Calculated properties

| formula | case | functional | remark | p contribution to the site's PAW-sphere spin magnetisation [electrons] |
|---|---|---|---|---|
| baddeleyite-type HfO₂ | defect pair of a substitutional Nb impurity at the Hf site and a substitutional C impurity at the O site, charge 0, spin 1/2, on the O site with 4 Hf at a mean 2.20 Å, about C1 symmetry, nucleus: O with 3 Hf at 2.12 to 2.26 Å and 1 Nb at 2.30 Å, 2.61 Å from the atom with the most spin | HSE | this charge is never the stable one | 0.022 |